{"compound": "amorphous InGaZnO4 of low density (5.24 g/cm³)", "system": "Zn atom (bonded to 4 O; 3.02 Å from the defect) at an O vacancy holding one H (charge +1; as H on metal; the missing O was bonded to 2 Ga and 1 Zn; nearest metals Ga at 1.8 Å, Ga at 1.9 Å, Zn at 2.6 Å, Zn at 3.0 Å and Zn at 3.2 Å)", "method": "r2SCAN", "remark": "such values missed their lab check; a learned potential made the glass; the sign means little, as η is near 1", "zinc-67 quadrupolar coupling C_Q [MHz]": -18.7, "electric-field-gradient (EFG) asymmetry η": 0.98}
{"compound": "reaction RuO(PhEt)* → Ru(PhEt)* + O* on Ru(10-15)", "system": "PhEt: ethylbenzene", "method": "harmonic transition-state theory on RPBE//rev-vdW-DF2", "remark": "the barrier may be too low, as DFT didn't follow the whole path", "log10(k1/s⁻¹), forward step, T = 200 °C": 9.4, "log10(k1/s⁻¹), forward step, T = 300 °C": 10.0, "log10(k1/s⁻¹), forward step, T = 400 °C": 10.5, "common logarithm of the rate constant of the back reaction in s⁻¹ per site, at 300 °C and unit coverages": 4.5}
{"compound": "F on Se's site beside a vacancy of Se across the layer in free-standing monolayer 2H-WSe2", "method": "r2SCAN+rVV10", "remark": "a lower bound, as the guest's own compounds aren't counted; not checked against measurements", "formation energy at q = 0 under tungsten-rich conditions with F2 gas as the fluorine source [eV]": 0.40, "formation energy at q = 0 under selenium-rich conditions with F2 gas as the fluorine source [eV]": 2.02}
{"compound": "Gd-doped tetragonal (P42/nmc) Hf0.5Zr0.5O2 with Gd on 6.25% of cation sites and compensating vacancies on 1.56% of O sites", "system": "coherent with the (111) plane of the polar phase at 0% biaxial strain, in its own most stable orientation, one SQS supercell (Hf15Zr15Gd2O63)", "method": "r2SCAN+rVV10", "remark": "the tetragonal cell is distorted, and is tetragonal only on average", "average Born effective charge of Gd [e]": 4.02, "average Born effective charge of Hf [e]": 5.25, "average Born effective charge of Zr [e]": 5.37, "average Born effective charge of O [e]": -2.66}
{"compound": "monoclinic HfO2", "space_group": "P21/c, No. 14", "system": "boron incorporated on the hafnium sublattice, charge +1, spin 1, about C1 symmetry, nucleus: O with 3 Hf at 2.08 to 2.18 Å and 1 O at 2.19 Å, 4.69 Å from the atom with the most spin", "method": "HSE06", "remark": "a lower, rearranged state exists", "¹⁷O isotropic hyperfine coupling constant [MHz]": -28.4, "¹⁷O anisotropic hfi parameter (A∥ − a)/2 [MHz]": -25.3, "¹⁷O nuclear quadrupole coupling e²Qq/h [MHz]": -5.52, "EFG asymmetry (Vxx − Vyy)/Vzz": 0.42, "spin-up minus spin-down electron count in the atom's Voronoi cell [electrons]": 0.310, "atomic s spin population ρs (PAW sphere) [electrons]": 0.009}
{"compound": "gas-phase dissociative ionization e⁻ + TiF(NMe2) → TiF⁺ + NMe2 + 2 e⁻", "method": "PBE0-D3(BJ)//ωB97X-D3(BJ)", "remark": "not checked against measurements", "thermochemical threshold at 0 K [eV]": 10.42}
{"compound": "SiMe4 adsorbed on β-Si3N4(0001) with 6.0 NH2 and 6.0 NH per nm²", "system": "non-dissociative adsorption, θ = 0.67 nm⁻²", "method": "r2SCAN+rVV10", "surface deformation energy [eV]": 0.00, "ΔE_def of the adsorbate [eV]": 0.00, "interaction energy of adsorbate and substrate frozen in their adsorbed geometries [eV]": -0.42, "non-local dispersion part of the adsorption energy [eV]": -0.28}
{"compound": "gas-phase reaction GeMe3(OSiH3) → GeMe3 + OSiH3", "method": "CCSD(T)//PBE0-D3(BJ)", "remark": "not checked against measurements", "BDE_298 [kJ mol⁻¹]": 477.2}
{"compound": "[Ga(NH3)(OH)(H2O)4]²⁺ in aqueous solution", "system": "singlet state, octahedral geometry", "method": "B3LYP-D4/C-PCM with no outer waters", "internuclear distance between the most positively charged H and the O bonded to it [Å]": 0.973, "zero-point energy (ZPE) [kJ mol⁻¹]": 399.0, "CN_Ga": 6}
{"compound": "NiAl", "space_group": "Pm-3m, No. 221", "system": "freestanding [100]-oriented nanowire, 0.56 nm in diameter,, 6 atoms/cell, cell formula Al3Ni3", "method": "r2SCAN", "remark": "not checked against measurements; magnetic here, unlike the bulk, perhaps spuriously", "E − E_bulk per atom at 0 K [eV per atom]": 1.262, "(E − E_bulk)/A at 0 K (A the nominal surface area) [J/m^2]": 2.41}
{"compound": "the gas-phase dissociative electron attachment e⁻ + BH(OH2) → BH⁻ + H2O", "method": "CCSD(T)//ωB97X-D3(BJ)", "remark": "not checked against measurements; a structure keeps a stray imaginary mode; the neutral has a lower form", "thermochemical threshold at 0 K [eV]": 0.11}
{"compound": "vapor-phase abstraction reaction of ZnCl2 with hydrogen atoms producing ZnCl and HCl", "method": "ωB97M-V//ωB97X-D3(BJ)", "remark": "this method missed its lab check on activation energies", "activation enthalpy at 298 K relative to the separated reactants on the doublet surface [kJ mol⁻¹]": 27.9}
{"compound": "MoOCl4* + SiH3* -> MoOCl3* + SiH3Cl* on Si-terminated tetragonal MoSi2 (112)", "method": "RPBE//rev-vdW-DF2", "remark": "the surface itself rearranges; the path may rise further; only an estimate, as no saddle converged", "Ea relative to separately adsorbed reactants [eV]": 0.71}
{"compound": "4H-SiC", "system": "magnesium incorporated on the carbon sublattice, 4H, Mg_C(k), q = 0, relaxed to an off-site Mg_i–V_C-like geometry, n_def = 1×10²⁰ cm⁻³, orientational average", "method": "r2SCAN + T-matrix and Boltzmann transport", "remark": "this method missed its lab check", "LTC at room temperature with the defect modelled solely by its mass difference ΔM [W/m·K]": 390, "LTC at room temperature with the defect modelled solely by changes in interatomic force constants [W/m·K]": 168}
{"compound": "loss of one H atom from adsorbed CH3CC to the Al/Sc-terminated Al3Sc(111) surface, leaving CH2CC* and H*", "method": "rev-vdW-DF2", "remark": "not checked against measurements", "reaction energy with each species adsorbed separately [eV]": 0.31}
{"compound": "a-In-Zn-O (cation ratio In:Zn = 1:1)", "system": "O atom (bonded to 3 In and 1 Zn; to 4 In and 1 Zn without the defect; 3.78 Å from the defect) at interstitial H (charge -1; as H on metal; nearest metals Zn at 1.7 Å, In at 1.8 Å, Zn at 2.7 Å, Zn at 2.8 Å and Zn at 2.8 Å)", "method": "LAK on r2SCAN geometries", "remark": "such values missed their lab check; a learned potential made the glass; usually not the lowest form at this charge", "¹⁷O C_Q [MHz]": 3.44}
{"compound": "amorphous Al2O3 with a surface OH density of 7.2 nm⁻²", "system": "C atom (bonded to 3 H and S) of intact adsorbed MeSO3H, adsorbed at an areal density of 0.90/nm²", "method": "r2SCAN ΔSCF on r2SCAN+rVV10 geometries", "remark": "its lab check passed, but had no case like this; one small patch, and a learned potential made the glass; the surface is metastable, as it has a lower form; at best metastable, as a reacted form is lower", "C 1s core-level binding energy (CLBE, from the surface's pre-adsorption vacuum level, aligned to one measured peak) [eV]": 291.15}
{"compound": "BuNH2 adsorbed on bare Cu(111)", "system": "non-dissociative adsorption, θ = 1.14 nm⁻²", "method": "r2SCAN+rVV10", "remark": "this method missed its lab check", "E_ads (negative for stable adsorption) [eV]": -1.23}
{"compound": "NH3(ads) on F-precovered Ir(111) with an F areal density of 13.6 × 10^14 cm⁻²", "system": "1.03 nm² of surface per periodic cell", "method": "rev-vdW-DF2", "net adsorbate charge (Bader partitioning of the electron density) [e]": 0.42, "ΔΦ_ads [eV]": -0.70, "highest unscaled harmonic adsorbate frequency ω_max [cm⁻¹]": 3281}
{"compound": "SiO2/strained-Si0.5Ge0.5(001) (in-plane lattice constant of Si)", "system": "Si atom (bonded to 2 O at 1.65 Å, 1 B at 1.97 Å and 1 Ge at 2.44 Å; bonded to the added B; 0.5 Å into the amorphous SiO2 from the interface) at a Si dangling bond (backed by two Si and one Ge, a centre of the Pb family) with B in place of the Si (charge 0; 1.2 Å into the Si0.5Ge0.5 from the interface) in a stack", "method": "HSE06", "remark": "one small model of the interface; the alloy is an ordered stand-in", "IAO-derived net atomic charge q(Si) in the ground state [e]": 1.20}
{"compound": "electron-attachment-induced dissociation of gaseous AsF into As⁻ and a neutral fluorine atom", "method": "CCSD(T)//ωB97X-D3(BJ)", "remark": "not checked against measurements", "thermochemical threshold at 0 K [eV]": 3.39}
{"compound": "single N-for-O substitution in amorphous-phase Ga2O3", "system": "O site, first coordination shell in the undefected structure: 3 Ga at 1.82, 1.84, 1.89 Å", "method": "r2SCAN", "remark": "a learned potential made the glass; not checked against measurements, and a related check on crystals missed; the RPA puts such levels lower in energy; one site in one model", "(-/+) level's depth below the conduction band minimum [eV]": 0.99}
{"compound": "wurtzite-structure AlN containing 16.7 at.% magnesium and 16.7 at.% tin relative to total cations", "system": "cell and ions relaxed to zero stress, single Al32Mg8Sn8N48 SQS cell", "method": "PBEsol", "remark": "not checked against measurements", "a-axis lattice parameter [Å]": 3.216, "c lattice parameter [Å]": 5.146}
{"compound": "amorphous mixed oxide of indium, gallium and zinc in the atomic proportions 5:1:6", "system": "In atom (neighbours O at 2.07, 2.09, 2.11, 2.12 and 2.19 Å; nearest metal Zn at 3.06 Å), defect-free quenched configuration #3", "method": "HSE06 ΔSCF on r2SCAN geometries", "remark": "not checked against measurements; a learned potential made the glass", "indium 3d core-level binding energy minus its mean value in the film without defects [eV]": -0.38}